compound & symmetry & method & result \\
\hline
elpasolite YNaRb$_{2}$F$_{6}$ & - & r2SCAN & rigidity modulus 23 GPa; Young's modulus 58 GPa \\
β-HgS & F-43m & r2SCAN & net magnetization 0.00 μB per atom \\
AuAsO$_{4}$ & No. 15 & AFQMC on cohesion (with the RPA's size correction) & AFQMC cohesive energy 3.70 eV atom⁻¹; correlation share of E$_{coh}$ 63.8 % \\
CdSiSb$_{2}$ & No. 122 & HSE06+D3 & net magnetization 0.00 μB per atom \\